Computed values

According to DFT (PBEsol), CaInAlO4(11-20) surface in R3m, no. 160 (6.8-Å-thick slab) has a surface energy γ of 0.72 J/m2.
According to DFT (PBE), a Ge dopant on a Si site (Ge_Si) (4-fold site) in LaPt2Si2 in P4/nmm, no. 129 (x_Ge = 12.5%) has an a-axis length of 4.348 angstrom, a cell parameter along the c axis of 9.863 angstrom, an average distance from the dopant site to its 4 nearest neighbors of 2.530 angstrom and a volume change per atom of 0.924 %.
At the mBJ level, half-Heusler ZrCoSb shows a calculated max. energy gap near EF of 1.102 eV and a calculated energy of the lowest unoccupied state relative to the highest occupied state of 1.102 eV.
According to PET-OMat-S (machine-learned potential), a neutral missing Ga atom (V_Ga) in In3GaP4 in P-43m, no. 215 (32-atom supercell, elemental reference states) has a defect formation enthalpy ΔHf of 4.31 eV.